Calculated properties

When C$_{14}$H$_{15}$NO$_7$ [P2$_1$] is calculated with r2SCAN+rVV10, the electron effective mass is 4.40 m_e.
We ran r2SCAN on CaPd4Ag [F-43m] and found that its average QTAIM charge of Ca is 1.43 e, its average QTAIM charge of Pd is -0.37 e and its average QTAIM charge of Ag is 0.04 e.
When CrPd$_8$ [I4/mmm] is calculated with r2SCAN, the E$_{form}$ is -0.1 eV atom⁻¹.
When La4Bi2O9 [P1] is calculated with HSE06, the calculated band-gap energy is 3.6 eV.
When SrScMg$_2$In$_4$ [R$\bar{3}$m] is calculated with r2SCAN, the Mg quadrupolar asymmetry parameter η$_Q$ is 0.00, the magnitude of C$_Q$(Mg) is 4.12 MHz and the highest zero-field quadrupole resonance frequency of the Mg nuclei is 1.24 MHz.
We ran r2SCAN on YAgZn2 [Fm-3m] and found that its volume per atom is 18 Å³/atom.
We ran r2SCAN+rVV10 on RhPtSb6 [C2/m] and found that its Rh 4d PDOS at E$_F$ (states/eV/Rh atom) is 0.70, its Pt 5d PDOS at E$_F$ (states/eV/Pt atom) is 0.49, its Sb 5s PDOS at E$_F$ (states/eV/Sb atom) is 0.13 and its Sb 5p PDOS at E$_F$ (states/eV/Sb atom) is 0.32.
We ran r2SCAN+rVV10 shifted to the HSE06 gap on RbOH·3H$_2$O [P2$_1$/c] and found that its static refractive index n(0) is 1.48, its ε$_∞$ is 2.18, its real part of the complex refractive index at 589 nm is 1.49, its long-wavelength birefringence is 0.015, its birefringence Δn at 589 nm is 0.015 and its Abbe number is 76.
We ran r2SCAN on Cu$_3$NbSe$_2$S$_2$ [Cmm2] and found that its G-modulus is 26.5 GPa, its modulus of elasticity in tension is 65.5 GPa, its Poisson's ratio ν is 0.24, its density is 4.85 g cm⁻³, its bulk modulus is 41.1 GPa and its elastic anisotropy (universal index) is 0.46.
We ran r2SCAN+U+rVV10 on RbLiCrCl$_6$ [C2] and found that its hole effective mass at 4° from the a* axis is 2.6 m_e, its hole mass along the b-axis is 11 m_e and its hole effective mass m$_h$* at 4° from [001] is 32 m_e.
When cobalt triantimonide [Im$\bar{3}$] is calculated with r2SCAN, the Co 3d PDOS per atom integrated over occupied states is 8.0, the Co 3d-band center vs. VBM (occupied states) is -1.81 eV, the Sb 5s PDOS per atom integrated over occupied states is 1.7, the Sb 5s-band center vs. VBM (occupied states) is -9.37 eV, the Sb 5p PDOS per atom integrated over occupied states is 3.3 and the Sb 5p-band center vs. VBM (occupied states) is -3.21 eV.
When KCu3P3O8F6 [C2/c] is calculated with r2SCAN+U, the valence band edge splitting ΔE$_v$ between spin channels is 0.09 eV and the conduction band edge splitting ΔE$_c$ between spin channels is 2.67 eV.
When Hf$_4$Pd [I4/mmm] is calculated with r2SCAN, the L* (CIELAB colour) is 80, the CIE a* is -3, the b* is 12 and the CIELAB chroma C* is 13.
When PdPtF$_6$ [R$\bar{3}$] is calculated with GW (G0W0 from r2SCAN), the calculated band-gap energy is 3.4 eV.
When Ag$_5$S [Cmmm] is calculated with r2SCAN, the ε″ (interband, 3 eV) is 9.0 and the ε″ (interband, 5 eV) is 4.9.
We ran r2SCAN+U shifted to the HSE06 gap on K$_3$LiNiO$_4$ [C2/c] and found that its 589 nm refractive index along an indicatrix axis inclined at 49° to a is 1.20, its RI at 589 nm (34° from the c axis) is 1.58 and its refractive index for 589 nm light polarised parallel to the b-axis is 1.89.